Compound	System	Theory	Remark	Initial-state O 1s core-level shift (CLS) from the mean O binding energy in the defect-free film [eV]	Initial-state O 1s core-level binding energy shift relative to the same atom in the defect-free structure [eV]
amorphous Ga2O3	O atom (bonded to 3 Ga; 2.47 Å from the defect) at an O vacancy holding two H (charge +2; as one H on metal and a hydroxyl; the missing O was bonded to 3 Ga; nearest metals Ga at 1.9 Å, Ga at 2.3 Å, Ga at 2.5 Å, Ga at 2.7 Å and Ga at 2.9 Å)	r2SCAN	not checked against measurements; a learned potential made the glass; without the cell's charged background, about 0.2 eV higher per unit of positive charge; with the core hole its sign may differ	-0.31	0.23